rev-vdW-DF2 predicts that the reaction Ru(cymene)(chd)* → Ru(cyclo[CH2CHCHCHCHCH])(cymene)* + H* on Ru(0001) precovered with 7.5 O per nm² (1.59 nm² cell, chd: 1,3-cyclohexadiene, cymene: p-cymene) (remark: this method missed its lab check on clean surfaces' barriers; any barrier to entering the layer is left out) has an energy of the activated complex relative to the reactant in the gas phase of -0.74 eV.
rev-vdW-DF2 gives the bond-breaking step MoO2Br2* → MoOBr2* + O* on aluminum-precovered molybdenum (321), 5.4 Al nm⁻² (surface cell area 1.11 nm²) (remark: this method missed its lab check on clean surfaces' barriers) an energy of the activated complex relative to the reactant in the gas phase of -5.08 eV and a coverage-induced shift of the transition-state energy from its clean-surface value, both relative to the gas phase of 1.17 eV.